Calculated properties

When CdS2Zn (space group #115) is calculated with GGA-PBE, the cell volume per atom is 23 Å³ per atom.

When HfN2Nb (space group #187) (at 15 GPa) is calculated with PET-MAD-S 1.6 (machine-learned potential), the cell volume per atom is 10 Å³ per atom.